{"compound": "MoMnP2", "space_group": "P-3m1", "system": "using the CrMnP2 cell parameters", "method": "revPBE", "magnetic moment per atom [Bohr magnetons per atom]": 0.32}
{"compound": "CoPd2Ni", "space_group": "Cmmm", "method": "DFT-PBE", "magnetic moment per atom [Bohr magnetons per atom]": 0.84}
{"compound": "CoCu", "space_group": "P-6m2", "system": "-0.8% biaxial strain parallel to (11-20)", "method": "WC", "magnetic moment per atom [Bohr magnetons per atom]": 0.83}
{"compound": "MnNi2Zn", "space_group": "Pmmm", "system": "applied [010]–[100] shear of +3%", "method": "DFT-PBEsol", "magnetic moment per atom [Bohr magnetons per atom]": 1.09}